Simulation summary

[DFT (r2SCAN)] Lu4 O26 S4 Te4 (space group No. 2): formation energy = -2.08 eV/atom
[DFT (r2SCAN)] Co4 Ni3 (space group No. 176): shear modulus = 101 GPa, Young's modulus = 264 GPa
[DFT (r2SCAN)] Fe1 N2 W1 (space group No. 194): magnetic moment = 0.00 μB/atom
[DFT (r2SCAN)] ordered Ga₀.₅Al₀.₅N(100) slab (space group No. 33): surface energy = 2.14 J/m2
[DFT (r2SCAN)] Cu1 Si2 Ti2 (space group No. 12): volume = 14.2 Å³/atom
[DFT (r2SCAN)] Pt4Ag (space group I4/m), (110) surface: surface energy = 1.84 J/m2
[r2SCAN+rVV10] Nb5Ge3 (space group I4/mcm): formation energy = -0.58 eV/atom
[DFT (r2SCAN)] LN-type zinc metatitanate, neutral zinc vacancy: change of the net moment by a vacancy = 1.36 μB
[hybrid DFT (HSE06)] N2 O1 Ti2 (space group No. 1): complexity factor of the electrons in HSE06 = 1, electron mass in HSE06, in the lightest direction = 0.78 mₑ, electron mass in HSE06, in the heaviest direction = 0.86 mₑ, least vertical distance from the electrons' band to the next, near its edge, in HSE06 = 0.72 eV, assured complexity factor of the electrons in HSE06 = 1, assured density-of-states mass of the electrons in HSE06 = 0.80 mₑ
[G0W0 from r2SCAN, with the vacuum from r2SCAN] Ra3Nb4O13 (space group C2/c), (100) surface: electron affinity by G0W0 at the most stable face = 1.11 eV, ionisation energy by G0W0 at the most stable face = 7.41 eV
[hybrid DFT (HSE06)] Al2 Hg1 S4 (space group No. 227): bulk modulus in HSE06 = 89 GPa, shear modulus in HSE06 = 37 GPa, Young's modulus in HSE06 = 98 GPa
[DFT (r2SCAN)] Cr1 Cu16 S32 Sn8 Zn7 (space group No. 5) (remark: the magnetic order is undecided): magnetic moment = 0.06 μB/atom
[the study of a defect (r2SCAN, against HSE06's band edges)] boron carbide (space group No. 8), oxygen interstitial: defect's formation energy in mid-gap, under the growth that favours it = 2.54 eV, interstitial's formation energy in mid-gap, from its element = -1.78 eV
[r2SCAN+rVV10] Cr1 In31 P32 (space group No. 35): formation energy = -0.33 eV/atom
[DD-RSH-CAM with spin-orbit coupling] Ag2 Cd1 S3 Si1 Te1 (space group No. 8): calculated excess of the least direct gap over the band gap by DD-RSH-CAM = 0.21 eV
[DFT-PBEsol] Mg1 O1 Sc2 (space group No. 166): calculated band gap = 0.00 eV
[r2SCAN+rVV10] chalcopyrite copper aluminum disulfide(110) slab: ionization potential = 5.68 eV
[r2SCAN+U] Mn3 Ni2 O8 (space group No. 186): formation energy = -1.64 eV/atom
[DFT-PBEsol] NiAs-type platinum monobismuthide (space group No. 194): mean energy of a set of vacancies = 1.20 eV
[DFT (r2SCAN)] H1 Na2 O5 P1 Zn1 (space group No. 14): density = 3.16 g/cm³, energy above competing phases = -8 meV/atom, cohesive energy = 4.44 eV/atom
[r2SCAN+rVV10] In1 S2 Tl3 (space group No. 12): formation energy = -0.40 eV/atom
[r2SCANh] Ga12 In8 La11 O48 Y1 (space group No. 22): volume = 13.4 Å³/atom
[DFT (r2SCAN)] O36 V1 Y17 Zr6 (space group No. 1): volume = 14.3 Å³/atom
[r2SCAN+rVV10] B4 Ba2 S13 Sr5(010) slab (space group No. 15): ionization potential = 4.87 eV